amorphous In-Ga-Zn oxide (In:Ga:Zn = 2:1:3), O atom (bonded to 2 In and 2 Zn; 3.17 Å from the defect) at an O vacancy holding two H (charge 0; as two H on metals; the missing O was bonded to 3 In and 1 Zn; nearest metals In at 2.0 Å, In at 2.1 Å, Zn at 2.5 Å, In at 2.6 Å and Zn at 3.2 Å)
functional: r²SCAN
remark: such values missed their lab check; a learned potential made the glass
NQCC C_Q for ¹⁷O: -3.30 MHz
quadrupolar asymmetry parameter ηQ: 0.63